First-principles data

[r2SCAN+rVV10] BaY3(O2)F9 (P-6m2): net magnetization = 0.00 μ_B/atom
[r2SCAN] Ni9Pt (I4/mmm): net magnetization = 0.73 μ_B/atom
[PBEsol] Mo2Al3B2 (Cmmm): net magnetization = 0.00 μ_B/atom
[r2SCAN+rVV10] Zn7Al2O14H14Br6F4 (P-1): net magnetization = 0.00 μ_B/atom
[r2SCAN] TiCu7 (Fm-3m): net magnetization = 0.15 μ_B/atom
[r2SCAN+U] Li3Ni3TaO7 (R3): net magnetization = 0.00 μ_B/atom
[r2SCAN] CoOs2P6 (P-1): net magnetization = 0.00 μ_B/atom
[r2SCAN+rVV10] SrPt (P63/mmc): net magnetization = 0.00 μ_B/atom